* Ca2Pd4Ga3Sn (P-4m2), neutral Sn-on-Pd antisite (site 2 of 3), 30-atom cell, from the pure elements: PBEsol defect formation enthalpy ΔHf 1.10 eV
* Y-Rh-In-Ga compound YRhInGa4 (P4/mmm, tetragonal), neutral indium antisite on the rhodium site, vs. pure elements, 28 atoms/cell: r2SCAN+SOC defect formation enthalpy ΔHf 3.56 eV
* platinum palladium aluminum germanide (PtPd3Al3Ge) (R3, rhombohedral), neutral platinum monovacancy, vs. pure elements, 32 atoms/cell: HSE06 (remark: doubtful: it includes the strain energy of another functional's geometry) defect formation enthalpy ΔHf 2.57 eV
* C2La3N3Rh2 (I4/mmm, tetragonal), neutral lanthanum monovacancy (13-fold site), vs. pure elements, 50 atoms/cell: r²SCAN defect formation enthalpy ΔHf 3.43 eV
* BrCl2IMn2 (Cm, monoclinic), neutral manganese self-interstitial, vs. pure elements, 24 atoms/cell: rVV10 defect formation enthalpy ΔHf 2.48 eV
* Sc-Rh-Ga-Al compound ScRhGaAl4 (P4/mmm, tetragonal), neutral gallium self-interstitial, vs. pure elements, 28 atoms/cell: PET-OMAD-S (machine-learned potential) (remark: doubtful: a label or description may not fit the structure that was computed) defect formation enthalpy ΔHf 1.33 eV
* Al3As5Ga3P (Pmm2, orthorhombic), neutral gallium antisite on the arsenic site (next to 4 Al), vs. pure elements, 24 atoms/cell: SOGGA (remark: doubtful: it includes the strain energy of another functional's geometry) defect formation enthalpy ΔHf 2.78 eV
* Pb4SSeTe2 (R-3m, rhombohedral), neutral tellurium antisite on the lead site (next to 3 Se and 3 Te), vs. pure elements, 32 atoms/cell: PBEsol defect formation enthalpy ΔHf 1.91 eV
* As3Sb3Sc10 (P-62m, hexagonal), neutral scandium antisite on the arsenic site, vs. pure elements, 32 atoms/cell: r²SCAN defect formation enthalpy ΔHf 4.09 eV
* CdPb5Se3Te3 (P1, triclinic), neutral lead monovacancy (next to 5 Se and 1 Te), vs. pure elements, 24 atoms/cell: PBEsol defect formation enthalpy ΔHf 1.98 eV
* VFe4Al3 (P4/mmm), neutral Al vacancy (site 1 of 2), 32-atom cell, from the pure elements: PBEsol defect formation enthalpy ΔHf 3.47 eV
* V-Mo compound VMo (Fd-3m, cubic), neutral vanadium monovacancy, 32-atom cell, V-rich growth conditions: PBEsol defect formation enthalpy ΔHf 3.60 eV
* zirconium oxide (Zr4O) (Pm-3m, cubic), neutral zirconium monovacancy (14-fold site), 40-atom cell, O-rich growth conditions: AM05 (remark: doubtful: it includes the strain energy of another functional's geometry) defect formation enthalpy ΔHf 1.25 eV
* Sn3Ge13 (Cm), neutral Sn vacancy (site 1 of 3), 48-atom cell, Sn-rich: HSE06 (remark: doubtful: it includes the strain energy of another functional's geometry) defect formation enthalpy ΔHf 0.19 eV
* MgAu8Ga2 (P-1), neutral Ga vacancy, 33-atom cell, from the pure elements: WC (remark: doubtful: it includes the strain energy of another functional's geometry) defect formation enthalpy ΔHf 1.08 eV
* yttrium copper aluminum germanide (Y3CuAl3Ge2) (P31m, trigonal), neutral aluminum antisite on the germanium site, vs. pure elements, 27 atoms/cell: r²SCAN defect formation enthalpy ΔHf 0.93 eV
* lithium rhodium hydride (Li3RhH4) (Cmcm, orthorhombic), neutral lithium self-interstitial, vs. pure elements, 48 atoms/cell: PBEsol defect formation enthalpy ΔHf -0.30 eV
* ruthenium aluminum phosphide (Ru6Al5P) (Immm, orthorhombic), neutral aluminum monovacancy (site 1 of 3), vs. pure elements, 24 atoms/cell: HSE06 (remark: doubtful: it includes the strain energy of another functional's geometry) defect formation enthalpy ΔHf 4.54 eV
* Au-In compound Au3In4 (C2/m, monoclinic), neutral gold self-interstitial, 28-atom cell, Au-rich growth conditions: PBEsol defect formation enthalpy ΔHf 0.25 eV
* Mg-Pt-Pd compound MgPt6Pd (Fm-3m, cubic), neutral hydrogen in an interstitial position, vs. pure elements, 32 atoms/cell: PBEsol defect formation enthalpy ΔHf 0.28 eV
* Mo4S7Se (P3m1, trigonal), neutral molybdenum monovacancy (site 4 of 4), vs. pure elements, 36 atoms/cell: LDA (remark: doubtful: it includes the strain energy of another functional's geometry) defect formation enthalpy ΔHf 7.15 eV
* CLiNS (Pnma, orthorhombic), neutral carbon antisite on the sulfur site, vs. pure elements, 32 atoms/cell: mBEEF (remark: doubtful: it includes the strain energy of another functional's geometry) defect formation enthalpy ΔHf 4.22 eV
* MgS2SeZn2 (Cm, monoclinic), neutral magnesium monovacancy, vs. pure elements, 36 atoms/cell: r²SCAN defect formation enthalpy ΔHf 5.85 eV
* AgSeTeY (Cmm2, orthorhombic), neutral yttrium monovacancy (next to 4 Se and 2 Te), vs. pure elements, 32 atoms/cell: r2SCAN+D3(BJ)-ATM defect formation enthalpy ΔHf 7.07 eV